Simulation summary

LAK on r2SCAN geometries run on a-InGaZnO₄ (low density, 4.75 g/cc), O atom (bonded to 1 In and 2 Ga; 3.30 Å from the defect) at interstitial H (charge -1; as H on metal; nearest metals In at 1.8 Å, Ga at 2.8 Å, In at 3.1 Å, In at 3.1 Å and Zn at 3.2 Å) (remark: such values missed their lab check; a learned potential made the glass; usually not the lowest form at this charge) finished: nuclear quadrupole coupling constant C_Q of ¹⁷O = 4.66 MHz